Computed values

Q: What does PW91 give for SrCaZr2O6 (P4/mmm) (remark: doubtful)?
A: The hole conductivity effective mass (directional harmonic mean) is 1.297 m₀.